amorphous GaZnO_x (Ga/Zn = 1/5), Zn atom (bonded to 5 O; 3.56 Å from the defect) at interstitial H (charge -1; as H on metal; nearest metals Zn at 1.7 Å, Zn at 1.7 Å, Zn at 2.2 Å, Zn at 2.8 Å and Zn at 3.4 Å) by r²SCAN (remark: such values missed their lab check; a learned potential made the glass; usually not the lowest form at this charge) → quadrupole coupling C_Q of ⁶⁷Zn -26.2 MHz, field-gradient asymmetry η 0.84